{"compound": "reduced-density amorphous InGaZnO₄ (ρ = 5.24 g cm⁻³)", "system": "O atom (bonded to 2 In and 2 Zn; 3.83 Å from the defect) at an O vacancy (charge +2; the missing O was bonded to 2 In and 2 Zn; nearest metals In at 2.0 Å, Zn at 2.2 Å, Zn at 2.3 Å, Ga at 3.4 Å and Ga at 3.8 Å)", "method": "r²SCAN", "remark": "such values missed their lab check; a learned potential made the glass; includes a lasting rearrangement of the glass; the sign means little, as η is near 1", "quadrupole coupling C_Q of ¹⁷O [MHz]": -2.02, "field-gradient asymmetry η": 0.94}